Calculations on LiSrAgSiS4 in I-4 with r2SCAN meta-GGA yield a shear modulus of 23 GPa and a Young's modulus of 60 GPa.